First-principles data

PBEsol+SOC run on yuanjiangite (AuSn), biaxially strained by -1.2% in the (0001) plane finished: DOS near E_F (about ±0.2 eV) = 0.344 states/eV per atom, average Fermi velocity = 11.01 10⁵ m/s
AM05 run on orthorhombic Sc2ZrN3 (Immm), -1.5% [010] uniaxial strain, lateral dimensions fixed finished: DOS near E_F (about ±0.2 eV) = 0.186 states/eV per atom
DFT (LDA) run on hexagonal VS (P-6m2) finished: DOS near E_F (about ±0.2 eV) = 0.702 states/eV per atom, average Fermi velocity = 3.685 10⁵ m/s
optB88-vdW run on HfTaNbC2 (Imm2) finished: DOS near E_F (about ±0.2 eV) = 0.308 states/eV per atom
DFT (LDA) run on tetragonal ZrVLi (P4/nmm), at 2.5 GPa finished: DOS near E_F (about ±0.2 eV) = 0.778 states/eV per atom
rVV10 run on Zr3Se5Te (P3m1) finished: DOS near E_F (about ±0.2 eV) = 0.197 states/eV per atom, G_Hill = 21.03 GPa, isotropic Young's modulus in the Voigt–Reuss–Hill (VRH) scheme = 52.28 GPa, elastic constant C11 = 94.63 GPa, elastic constant C12 = 21.48 GPa, elastic constant C13 = 12.71 GPa
DFT (r2SCAN) run on NbPt (P4/nmm), on the lattice of WPt finished: DOS near E_F (about ±0.2 eV) = 0.542 states/eV per atom, average Fermi velocity = 5.586 10⁵ m/s, directionally averaged bare plasma frequency = 6.060 eV, free-carrier plasma energy in the ab plane = 6.463 eV, intraband plasma frequency ω_p (E ∥ c) = 5.162 eV, orientationally averaged ρλ figure of merit = 8.888 10⁻¹⁶ Ω m²
DFT (LDA) run on cubic Y2PdAg (Fm-3m) finished: DOS near E_F (about ±0.2 eV) = 0.722 states/eV per atom, average Fermi velocity = 4.994 10⁵ m/s
DFT (LDA) run on rhombohedral AgIn2 (R-3m) finished: DOS near E_F (about ±0.2 eV) = 0.383 states/eV per atom, average Fermi velocity = 11.53 10⁵ m/s
HISS run on trigonal Ta2MoSe4Te2 (P3m1), uniaxial strain ε = -3.6% along [11-20] finished: DOS near E_F (about ±0.2 eV) = 0.502 states/eV per atom
DFT-PBEsol run on BaNi2P2 (I4/mmm), +3.6% biaxial strain in the (001) plane finished: DOS near E_F (about ±0.2 eV) = 0.700 states/eV per atom, E(ε) − E(0) = 14.45 meV/atom, mean in-plane stress (negative in compression) = 3.858 GPa
DFT (r2SCAN) run on hexagonal InSnSb (P6_3mc), uniaxial strain ε = -1.2% along [0001] (remark: doubtful) finished: DOS near E_F (about ±0.2 eV) = 0.366 states/eV per atom
WC run on monoclinic VMoSi3Ge (Cm) finished: DOS near E_F (about ±0.2 eV) = 0.361 states/eV per atom
r2SCAN+SOC run on trigonal Al3BN2As2 (P3m1), constrained to the Al3BN2P2 lattice finished: DOS near E_F (about ±0.2 eV) = 0.083 states/eV per atom
PBEsol+SOC run on tetragonal HfTiNbCu (P4mm), constrained to the HfTiNbAu lattice finished: DOS near E_F (about ±0.2 eV) = 1.243 states/eV per atom, average Fermi velocity = 3.027 10⁵ m/s
hybrid DFT (HSE06) run on hexagonal LaAuSn (P6_3mc), biaxially strained by +2% in the (0001) plane (remark: doubtful: the average over energy may be far from the value at the Fermi level itself, and can even change the other way) finished: DOS near E_F (about ±0.2 eV) = 0.171 states/eV per atom
r2SCAN+D4 run on cubic Ba2NaIn (Fm-3m) finished: DOS near E_F (about ±0.2 eV) = 0.949 states/eV per atom, average Fermi velocity = 2.578 10⁵ m/s
DFT-PBEsol run on orthorhombic Al2In2N2PAs (Pmm2), +2% (100) biaxial strain, out-of-plane dimension fixed finished: DOS near E_F (about ±0.2 eV) = 0.231 states/eV per atom, E(ε) − E(0) = 9.238 meV/atom, mean in-plane stress (negative in compression) = 4.005 GPa
DFT (LDA) run on hexagonal Zr2Se (P6_3/mmc) finished: DOS near E_F (about ±0.2 eV) = 0.516 states/eV per atom
DFT-PBEsol run on tetragonal AgCuAl6 (P4/mmm) finished: DOS near E_F (about ±0.2 eV) = 0.358 states/eV per atom
DFT (r2SCAN) run on tetragonal TiPt5P (P4/mmm) finished: DOS near E_F (about ±0.2 eV) = 0.575 states/eV per atom
optB88-vdW run on tetragonal Ta8Pd (I4/mmm) finished: DOS near E_F (about ±0.2 eV) = 0.752 states/eV per atom
DFT (r2SCAN) run on rhombohedral CdZr2N (R-3m) finished: DOS near E_F (about ±0.2 eV) = 0.444 states/eV per atom, average Fermi velocity = 4.460 10⁵ m/s, directionally averaged bare plasma frequency = 3.986 eV, free-carrier plasma energy in the ab plane = 4.236 eV, intraband plasma frequency ω_p (E ∥ c) = 3.434 eV, orientationally averaged ρλ figure of merit = 16.10 10⁻¹⁶ Ω m²
DFT (r2SCAN) run on cubic K2HfNbO6 (Fm-3m) finished: DOS near E_F (about ±0.2 eV) = 0.521 states/eV per atom
MS-B86bl run on hexagonal VRh3 (P6_3/mmc) finished: DOS near E_F (about ±0.2 eV) = 0.550 states/eV per atom
hybrid DFT (HSE06) run on CaPdAg4 (F-43m) finished: DOS near E_F (about ±0.2 eV) = 0.246 states/eV per atom, G_Hill = 29.93 GPa, isotropic Young's modulus in the Voigt–Reuss–Hill (VRH) scheme = 79.28 GPa, elastic constant C11 = 108.7 GPa, elastic constant C12 = 58.61 GPa, elastic constant C44 = 33.71 GPa
hybrid DFT (HSE06) run on VRuGe (P-6m2) finished: DOS near E_F (about ±0.2 eV) = 0.465 states/eV per atom, average Fermi velocity = 5.774 10⁵ m/s, G_Hill = 72.53 GPa, isotropic Young's modulus in the Voigt–Reuss–Hill (VRH) scheme = 197.2 GPa, elastic constant C11 = 411.3 GPa, elastic constant C12 = 291.9 GPa
DFT (r2SCAN) run on tetragonal Nb4CuSn (I422), constrained to the Nb4CuGa lattice finished: DOS near E_F (about ±0.2 eV) = 0.690 states/eV per atom
hybrid DFT (HSE06) run on orthorhombic Si2CGe (Pmn2_1), uniaxial strain ε = +1.2% along [010] finished: DOS near E_F (about ±0.2 eV) = 0.138 states/eV per atom
MS-PBEl run on VTi2SiC4 (P3m1), -1% uniaxial strain along [11-20] finished: DOS near E_F (about ±0.2 eV) = 0.285 states/eV per atom
optB88-vdW run on trigonal SrLaAu2P2 (P-3m1), uniaxial strain ε = -1.2% along [11-20] finished: DOS near E_F (about ±0.2 eV) = 0.368 states/eV per atom
hybrid DFT (HSE06) run on hexagonal YPdAs (P6_3mc) finished: DOS near E_F (about ±0.2 eV) = 0.204 states/eV per atom